[DFT-PBEsol] PtPdNi2Ge4 (Pm, #6), uniaxial strain ε = -0.75% along [010]: distance from Pt to its farthest first-shell neighbor = 2.933 angstrom, mean lateral strain ε_lat = 0.294 %
[PET-OMAD-S (machine-learned potential)] GaAl3As4 (Cm, #8), ordered Cm structure with 42% unlike-atom pairs: atomic volume = 22.9 Å³ per atom
[DFT-PBE] cubic perovskite BaMoO3, at p = 4 GPa: atomic volume = 13.2 Å³ per atom
[DFT-PBEsol] SrBiSbO6 (P312), at 5 GPa: calculated bandgap energy = 1.83 eV